| Formula | Symmetry | System | Theory | Remark | Result |
|---|---|---|---|---|---|
| aqueous [RhCl(H2O)5]²⁺ | - | octahedral, singlet | ωB97M-V/SMD//B3LYP-D4 with no outer waters | - | energy of the highest occupied molecular orbital -10.592 eV; lowest virtual orbital energy εL (possibly a diffuse state) -0.881 eV; ΔG_solv (implicit solvent) -987.4 kJ mol⁻¹; dipole moment μ about the centre of mass 10.49 D |
| HgSr | Pm-3m, cubic | r2SCAN-relaxed structure | r2SCAN | - | ρλ at constant λ 13.6 ×10⁻¹⁶ Ω m² |
| gaseous ZnEt(SMe)⁻ | - | doublet, anion of: ethyl(methanethiolato)zinc | ωB97X-D3(BJ) | - | Zn–C distance (center to ligand) 2.048 Å; r(Zn-S) 2.319 Å; C-Zn-S bond angle 118 degrees |
| bare (-111) surface of monoclinic HfO2 | - | C atom (in C9H24HfN3; bonded to 3 H and N; C-N 1.46 Å) of the adsorbed product of the step Hf(NEtMe)4 → Hf(NEtMe)3* + NEtMe*, adsorbed at an areal density of 0.76/nm² | PBEsol ΔSCF on r²SCAN+rVV10 geometries | its lab check passed, but had no case like this; the product may have lower forms | binding energy Eb of the carbon 1s level with respect to the vacuum level of the surface without adsorbates (calibrated to one measured line) 290.44 eV |
| aqueous In-O scission with the HF/H3O⁺ pair as the etchant (In(OH)2(H2O)-OIn(OH)2(H2O) cluster for In2O3) | - | extra explicit H2O: 3, etchant: 1 mol/L, preassociated, pathway: metal binds incoming ligand first | r²SCAN-D4/SMD//B3LYP-D4 | this method missed its lab check; includes the metal's uptake of water; the metal may hold too few waters; forms with a further bridge, which can be much lower, were left out | free energy of the pre-reaction complex with respect to the isolated reactants at 25 °C -136.0 kJ mol⁻¹; ΔG_TS1 relative to the sum of the isolated reactants (In–F bond making, T = 25 °C) -92.5 kJ mol⁻¹; relative Gibbs energy ΔG of the intermediate (bond uncleaved, incoming non-water group bound to the metal, 25 °C, separated reactants as zero) -129.6 kJ mol⁻¹; G_rel of transition state 2 (H transfer and In–O bond rupture, 25 °C, zero at the isolated reactants) -73.3 kJ mol⁻¹; Gibbs free energy change from the separated reactants to the product complex at 25 °C -86.3 kJ mol⁻¹ |
| α-cristobalite SiO2(101) surface with 4.9 single silanol groups per nm² | - | O atom (in C6H19BHfN3O2; bonded to B and Hf; accepting an H bond from O) of the adsorbed product of the step B-O-H* + Hf(NMe2)4 → B-O-Hf(NMe2)3* + HNMe2 (earlier: BCl3 binds at O-H and loses Cl as HCl, then H2O replaces the grafted group's Cl with OH, releasing HCl (twice)), adsorbed at an areal density of 0.61/nm² | PBEsol ΔSCF on r²SCAN+rVV10 geometries | its lab check passed, but had no case like this; the product may have lower forms | binding energy Eb of the oxygen 1s level with respect to the vacuum level of the surface without adsorbates (calibrated to one measured line) 536.88 eV; O 1s CLS relative to the substrate component -1.06 eV |
| H-occupied O vacancy in amorphous In-Zn oxide with In:Zn = 1:2 | - | avg. over sites | HSE06 (relaxed in HSE06) | a learned potential made the glass; not checked against measurements; leaves out levels buried in the valence band, so may be too shallow; some of its traps are shallow in r2SCAN, and may ionise in a larger cell | filled KS defect level referenced to the conduction-band minimum, charge -1 -0.49 eV |
| a-Al2O3 with a surface OH coverage of 7.2 per nm² | - | reaction PH3 → PH2* + H*, at a gas pressure of 10 Pa, in a 1.11 nm² simulation cell | transition-state theory on rev-vdW-DF2//r²SCAN+rVV10 | this method missed its lab check on sticking probabilities; includes a surface proton's move; one patch of a glass that a learned potential made; the slab has a lower form; with estimated vibrations | log10 of the surface reaction rate constant relative to the adsorbed state, k in s⁻¹, T = 250 °C -8.7 |
| Cu2O(100) surface bearing 5.6 bridging OH groups per nm², representing the native oxide of copper | - | reaction Ru(EtCp)2 → C14H17Ru* + H* (by C-H scission; Ru(EtCp)2 = bis(ethylcyclopentadienyl)ruthenium) at a full inhibitor layer of aniline (bound by aniline + OH* → C6H6N* + H2O; 4.2 per nm²), A = 1.43 nm² per cell | rev-vdW-DF2//r²SCAN+rVV10 | not checked against measurements; a surface atom is drawn up, over an unknown barrier; from a constrained structure, not a true saddle | ETS relative to the separated reactants 2.88 eV; activation barrier from the adsorbed state 3.49 eV; increase in TS energy caused by the inhibitor, relative to the uninhibited surface, each at its best site 2.17 eV |
| intact H2 molecule in the interstitial space of amorphous In–Ga–Zn oxide (In/Ga/Zn = 1/4/1) | - | averaged over void-adjacent sites | r²SCAN + transition-state theory | a learned potential made the glass; not checked against measurements | log₁₀(k/s⁻¹), H2 to M–H + hydroxyl via the lowest barrier, charge state 0, 100 °C 2.5; log₁₀(k/s⁻¹), H2 to M–H + hydroxyl via the lowest barrier, charge state 0, 250 °C 5.2; log₁₀(k/s⁻¹), H2 to M–H + hydroxyl via the lowest barrier, charge state 0, 400 °C 6.7 |
| Hf(NMe2)4 adsorbed on amorphous InGaZnO4 with 6.9 OH per nm² | - | coverage 0.86 per nm², intact | HSE06-D3//r²SCAN+rVV10 | not checked against measurements; one small patch, and a learned potential made the glass; the surface is metastable, as it has a lower form | E_slab+ads − E_slab − E_ads,free -2.64 eV |
| Ce-doped m-HfO2 (P21/c, 12.5% of cation sites) with layer-by-layer dopant filling of adjacent cation planes normal to the polar phase's c axis | - | unstrained Hf28Ce4O64 supercell | r²SCAN+rVV10 | - | mean Born dynamical charge of Ce 5.45 e; mean Born dynamical charge of Hf 5.21 e; mean Born dynamical charge of O -2.62 e |
| first transition state in the aqueous oxidation of the Si-H bond of Si(OH)-H on an edge of a ten-atom cage cut from silicon and capped with H, as on a (100) face (a cluster model of silicon) by peracetic acid | - | 3 further explicit waters, etchant at 1 mol/L, multistep oxidation; at this point: Si-O forms and 3 H transfers | B3LYP-D4/C-PCM | - | Si–H distance to the leaving group 1.543 Å; magnitude of the imaginary frequency ν‡ 432 cm⁻¹; length of the forming Si–O bond 1.953 Å; angle of the bond being formed to the leaving-group bond 173 degrees |
| Si vacancy on the Si/Ta-terminated (11-20) surface of C40 TaSi2 | - | unreconstructed surface, lowest-energy termination | RPBE + transition-state theory with r²SCAN vibrations | the same calculation in r2SCAN missed its lab check on pure metals' adatoms; its lowest form is Si vacancy plus Si on Ta's site plus Ta on Si's site; this ideal face wouldn't be stable in equilibrium | base-10 logarithm of the defect diffusion coefficient (cm²/s) parallel to [001] at 300 °C -16.5; lg(δD) for surface mass transport parallel to [001], δD in cm³/s, T = 100 °C, stoichiometric crystal -48.3; lg(δD) for surface mass transport parallel to [001], δD in cm³/s, T = 300 °C, stoichiometric crystal -34.3; lg(δD) for surface mass transport parallel to [001], δD in cm³/s, T = 400 °C, stoichiometric crystal -30.4 |
| graphite(0001) | - | one impact of a neutral 48 eV Ar atom, incident along the normal, on a line that passes 0.70 Å from C at the top and 0.72 Å from C at the top, slab at 0 K | PBEsol molecular dynamics | not checked against measurements; one trajectory, not a mean | Ar kinetic energy after reflection 8.13 eV; final-to-initial energy ratio of scattered Ar 16.9 % |
| cobalt | P63/mmc, hexagonal | freestanding (11-20) thin film (t = 0.74 nm), 6-layer slab at 300 K, current in the [1-100] direction | PBEsol | not checked against measurements | ballistic conductance per unit width for a Fermi level shift of -0.2 eV 7.29 G₀/nm; ballistic conductance per unit width for a Fermi level shift of -0.1 eV 7.05 G₀/nm; ballistic conductance per unit width for a Fermi level shift of +0.1 eV 8.23 G₀/nm; ballistic conductance per unit width for a Fermi level shift of +0.2 eV 8.96 G₀/nm |
| bixbyite In2O3 | Ia-3 | F on O's site next to N on O's site, in its lowest form at each charge | HSE06 | the pair may not be bound; not checked against measurements | P_min (q = +2, EF at VBM), lowest principal value of the elastic dipole tensor Pij (P > 0 for expansion) 0.1 eV; P2 (principal elastic dipole components ordered P1 ≤ P2 ≤ P3, positive = expansive), q = +2, EF = E_VBM 4.8 eV; highest principal component of the elastic dipole tensor, P_max (charge state +2, Fermi level at the valence band maximum, positive for expansion of the host) 12.5 eV |
| aqueous [CoCl5(H2O)]²⁻ | - | octahedral, singlet | B3LYP-D4/C-PCM with no outer waters | a closed shell was kept, though an open one is lower; a species may have a lower form | highest ν_harm 3725 cm⁻¹ |
| one Y atom on free-standing graphene with a divacancy whose 4 rim atoms are replaced by O | - | at the transition state for passing through | r²SCAN+rVV10 | - | deformation energy, E_def, of the 2D sheet 5.61 eV |
| amorphous 3:1:2 indium-gallium-zinc oxide | - | In atom (bonded to 5 O; to 6 O without the defect; 3.69 Å from the defect) at interstitial H (charge -1; as a hydroxyl; nearest metals Zn at 2.3 Å, In at 2.4 Å, In at 2.7 Å, In at 2.8 Å and In at 3.0 Å) | r2SCAN | such values missed their lab check, which had only other elements; a learned potential made the glass; metals trap two of the electrons, and in HSE06 such forms are almost never as stable as charge +1; includes a lasting rearrangement of the glass | ¹¹⁵In quadrupolar coupling constant C_Q 151 MHz; quadrupolar asymmetry parameter ηQ 0.36 |
| isolated neutral Ge–Sn atom pair | - | lowest-lying state found, unrestricted orbitals | scalar-relativistic r²SCAN | - | ⟨S**2⟩ at r = 2.2 Å 2.01 |
| amorphous 2:1:3 indium-gallium-zinc oxide | - | O atom (bonded to 3 In and 1 Zn; 2.87 Å from the defect) at an O vacancy holding two H (charge +2; as one H on metal and a hydroxyl; the missing O was bonded to 1 In and 2 Zn; nearest metals Zn at 1.9 Å, In at 2.2 Å, Zn at 2.4 Å, In at 3.1 Å and Zn at 3.6 Å) | LAK on r²SCAN geometries | such values missed their lab check; a learned potential made the glass | oxygen-17 quadrupolar coupling C_Q 3.62 MHz |
| amorphous indium gallium zinc oxide (In:Ga:Zn = 4:2:3 in atomic ratio) with interstitial hydrogen | - | 168-atom supercell, sample 3, EF at the CBM, referenced to ½H2 | HISS | a learned potential made the glass; the activation energy is too high, to judge by measurements; corrected for the glass's own relaxation | ΔEf(min) + ΔEm(long-range) for charge state +1 0.49 eV |
| HfZrO4 | Cmmm | Co on Zr's site | HSE06 | - | dNN(Co–O) at q = -2 2.13 Å; Δr(Co) from the lattice site, q = -2 0.00 Å |